DFT results

According to the relaxation of a second structure type (r²SCAN), half-Heusler BiPtSc has an Eg(PbFCl-type) − Eg(original phase) at the DFT level of 0.00 eV and a relative volume change on going to the PbFCl-type phase of -1.9 %.